Simulation summary

- BaAg2SiSe2Te2 [C2]: r2SCAN meta-GGA formation energy -0.78 eV per atom
- InSbS4 [P2/m]: DFT-LDA (remark: doubtful: it includes the strain energy of another functional's geometry) formation energy -0.38 eV per atom
- Bi6O8ICl [I4/mmm]: MS1 (remark: doubtful: it includes the strain energy of another functional's geometry) formation energy -1.14 eV per atom
- intermetallic Pt5Zn [P4/mmm]: DFT (PBEsol) formation energy -0.18 eV per atom